DFT results

Q: What does G0W0 from HSE06 with spin-orbit coupling give for Ga8As7N (space group F-43m)?
A: The E_inv (G0W0, negative for inverted bands) is -0.62 eV, the energy margin of the topological classification (G0W0) is 0.34 eV and the lasting inversion energy E_inv at the G_0W_0 level is -0.34 eV.